DFT results

## SmPtSi (I41md), (110) surface
DFT (r2SCAN) results
E_surf: 1.36 J m-2

## tetragonal Ruddlesden–Popper La4310, (110)-oriented surface
DFT (r2SCAN) results
E_surf: 1.22 J m-2

## VZn2 (No. 139), (001)-oriented surface
DFT (r2SCAN) results
E_surf: 1.33 J m-2

## Sc2PtSi (No. 38), (110)-oriented surface
DFT (r2SCAN) results
E_surf: 1.36 J m-2

## YPdAg (No. 63), (001)-oriented surface
DFT (r2SCAN) results
E_surf: 1.19 J m-2

## ordered CdSe0.8S0.2 (No. 156), (11-21)-oriented surface
r2SCAN+rVV10 results
E_surf: 0.51 J m-2

## BaMg6O(AsO4)4 (No. 166), (11-20)-oriented surface
DFT (r2SCAN) results
E_surf: 0.48 J m-2

## CuMoO4-III (P-1), (111) surface
r2SCAN+U results
E_surf: 0.41 J m-2

## Zr5N2 (No. 15), (001)-oriented surface
DFT (PBEsol) results
E_surf: 2.27 J m-2

## Cs2MgTe2 (No. 72), (110)-oriented surface
r2SCAN+rVV10 results
E_surf: 0.23 J m-2

## Cu3GeSe4 (No. 121), (213)-oriented surface
DFT (r2SCAN) results
E_surf: 0.52 J m-2

## Pd3S8 (No. 148), (11-23)-oriented surface
RPBE results
E_surf: 0.12 J m-2

## Ni2Sn (P63/mmc), (11-24) surface, no spin
r2SCAN+rVV10 results
E_surf: 1.53 J m-2

## Nb2B3 (No. 63), (170)-oriented surface
DFT (r2SCAN) results
E_surf: 2.66 J m-2

## CaThMn4Ge4 (No. 65), (310)-oriented surface
DFT (r2SCAN) results
E_surf: 1.17 J m-2

## Nb5Ga3 (No. 140), (111)-oriented surface
DFT (r2SCAN) results
E_surf: 2.29 J m-2